## BaAlGaPo4 (space group I222)
HSE06 results
calculated band gap: 0.98 eV

## LiCu₂BiS₄ (space group I4̄2m, tetragonal)
r2SCAN results
volume: 20.9 Å³ per atom

## ScPt₂Ga (space group I4/mmm, tetragonal)
PBEsol results
bulk modulus: 180 GPa

## ordered Mg₀.₅Cd₀.₂₅Zn₀.₂₅Se (space group I4̄2m, tetragonal)
LC-ωPBE results
calculated smallest direct gap: 7.360 eV

## CsRb₂TaSe₄ (space group I4̄2m, tetragonal)
v2-sregTM results
hole mass (harmonic mean over directions): 1.300 m_e

## CaPbTeBr₂ (space group P2/m, monoclinic)
r2SCAN+rVV10 results
hole mass (harmonic mean over directions): 1.130 m_e
highest zone-centre vibration of the computed cell: 203.9 cm⁻¹
energy of mixing from Pb2TeBr2 and Ca2TeBr2 in the R-3m structure: -4.050 meV/atom

## RuSn2 (space group I4/mcm), -0.8% biaxial strain in the (100) plane
HSE06 results
calculated band gap: 0.00 eV

## Ba₄SbTe₂Cl (space group I4/mmm, tetragonal)
r2SCAN results
remark: doubtful
electron effective mass: 0.39 electron masses

## Cr2MoVN4 (space group P3m1)
HSEsol+SOC results
density of states within about 0.2 eV of the Fermi level: 0.318 states/eV per atom

## MgHfGa₆ (space group P4/mmm, tetragonal)
r2SCAN+D3(BJ) results
formation energy: -0.22 eV per atom

## Sc2Se3 (space group P21/m)
DD-r2SCANH results
calculated band gap: 2.05 eV
experimental value: Sc2Se3 (Fddd): band gap = 2.13 eV

## CaBi2ZrO6 (space group R3)
r2SCAN+D3(BJ) results
calculated band gap: 3.60 eV

## SnPtO₄ (space group I4₁md, tetragonal)
PBEsol results
volume: 11.5 Å³ per atom

## AlRh₂NiC (space group P4/mmm, tetragonal)
PBEsol results
calculated band gap: 0.00 eV

## SnSi₁₁ (space group P3m1, trigonal)
r2SCAN results
volume: 21.2 Å³ per atom

## Cd2HgZnTe4 (space group R3m)
Stillinger-Weber (force field) results
bulk modulus: 46 GPa